Simulation summary

When Be on Zn's site at the inversion domain boundary of the type IDB* on (10-10) in ZnO in P63mc (charge 0) is calculated with DFT (r2SCAN) (remark: not checked against measurements), the segregation energy at the site closest to the fault plane (negative = bound) is -0.046 eV and the segregation energy at the lowest-energy site near the fault (negative = bound) is -0.088 eV.

When H2 adsorbed on Ru(0001) precovered with 2.5 chd per nm² (1.59 nm² cell, chd: 1,3-cyclohexadiene) is calculated with RPBE//rev-vdW-DF2 (remark: the same calculation in rev-vdW-DF2 missed its lab check on clean surfaces; an adsorbed state may be short-lived), the surface binding energy of the adsorbate, Eb (negative if bound) is 0.00 eV.